First-principles data

Calculations on the (100) surface of BaZnInGa2 (Imm2) (11.3 Å film) with r2SCAN+SOC yield a work function Φ of 3.48 eV.
With SOGGA, we obtain for a film with its surfaces parallel to the (010) planes of GeHf2NiSi (film thickness ~8 Å, plane indexed on the ordered lattice) a work function Φ of 4.35 eV.
With DFT (r2SCAN), we obtain for a 2D slab of rhombohedral Ag2Br6Tc (R-3) (1-layer slab) a work function Φ of 5.97 eV.
Calculations on a (110) slab of tetragonal GaGe2Sb (I-42d) (slab thickness = 6.3 Å) with DFT-PBEsol (remark: doubtful) yield a work function Φ of 4.56 eV.
Calculations on a (110) slab of tetragonal Co4Pt5Zn (P4/mmm) (slab thickness = 7.6 Å) with hybrid DFT (HSE06) (remark: doubtful: the run may have ended in a false, metastable or unconverged electronic or spin state) yield a work function Φ of 4.76 eV.
Calculations on the (110) surface of Ir4Ni5 (I4/mmm) (22.0 Å film) with DFT-PBEsol yield a work function Φ of 5.32 eV.
Calculations on a (110) slab of tetragonal MoNb4 (I4/m) (slab thickness = 15.4 Å) with DFT (r2SCAN) yield a work function Φ of 3.67 eV.
With r2SCAN+D3(BJ), we obtain for a 2D slab of orthorhombic MoSe4Ta (Pmma) (number of layers: 2) a work function Φ of 5.62 eV.
With DFT (r2SCAN), we obtain for a neutral Te vacancy (Vac(Te)) (next to 1 V and 2 Zr) in a sheet of Te6VZr2 (calculated in a cell of 27 atoms) a work function Φ of 5.21 eV.
With DFT-PBEsol, we obtain for P substituting for S in a sheet of In2TeS (1 in 9) (remark: doubtful) a work function Φ of 5.66 eV.
With DFT (r2SCAN), we obtain for a (100) slab of tetragonal Ag5CaMg (I-4m2) (slab thickness = 3.5 Å) (remark: doubtful) a work function Φ of 4.18 eV.
With DFT (r2SCAN), we obtain for a (10-10) slab of hexagonal CoPt5 (P-62m) (slab thickness = 16.4 Å) a work function Φ of 5.19 eV.
With hybrid DFT (HSE06), we obtain for a (010) slab of orthorhombic Cu3NiPt (Imm2) (slab thickness = 3.5 Å) (remark: doubtful) a work function Φ of 4.46 eV.
Calculations on a (100) slab of tetragonal FePdSi2Y (I-4m2) (slab thickness = 5.9 Å) with DFT (r2SCAN) (remark: doubtful) yield a work function Φ of 4.17 eV.
With DFT-PBEsol, we obtain for the (100) surface of HfRhAl (Pnma) (12.6 Å film) a work function Φ of 3.32 eV.
With DFT (r2SCAN), we obtain for the (110) surface of FeCo4Ni8 (C2/m) (9.5 Å film) a work function Φ of 4.42 eV.
With hybrid DFT (HSE06), we obtain for an As substitutional on Se (As(Se)) (next to 1 Hf and 2 Ti) in a sheet of Hf2Se10Ti2V (dopant: As, 10%) (remark: doubtful) a work function Φ of 5.68 eV.
With DFT (LDA), we obtain for a (100) slab of monoclinic InMg3Pd (C2/m) (slab thickness = 10.2 Å) a work function Φ of 3.25 eV.
With DFT-PBEsol, we obtain for a (110) slab of tetragonal Fe4MgRh5 (P4/mmm) (slab thickness = 8.4 Å) a work function Φ of 4.80 eV.
With DFT-PBEsol, we obtain for the (110) surface of TiNb2Mo (F-43m) (9.1 Å film) a work function Φ of 4.57 eV.
With rev-vdW-DF2, we obtain for a film with its surfaces parallel to the (110) planes of Mn2NbV (approximately 10 Å thick) a work function Φ of 4.78 eV.
Calculations on a (110) slab of tetragonal MgSc2Zn (P4mm) (slab thickness = 4.4 Å) with r2SCAN-L yield a work function Φ of 3.24 eV.
Calculations on the (110) surface of Sr2Ru3O8 (C2/m) (10.8 Å film) with AM05 (remark: doubtful) yield a work function Φ of 3.30 eV.
With DFT-PBEsol, we obtain for a film with its surfaces parallel to the (11-20) planes of Ir2O6Y (~10 Å thick, indexed on the ordered crystal's axes, outermost O replaced by N) a work function Φ of 5.76 eV.